Simulation summary

Crystal  System  Method  Remark  Reaction energy for filling the oxygen vacancy with ½N2 (charge state 0 → -1, Fermi level at the CBM, negative if favorable) [eV]  Reaction energy for filling the oxygen vacancy with ½N2 (charge state +2 → -1, Fermi level at the CBM, negative if favorable) [eV]
N_O defect in melt-quenched amorphous InGaZnO4 (quench rate: 270 K/ps)  on a fourfold-coordinated O site with Zn (1.89, 1.95, 2.10 Å) and In (2.17 Å) neighbors in the pristine host  HISS  a learned potential made the glass; not checked against measurements, and a related check on crystals missed; one site in one model  -0.44  -1.53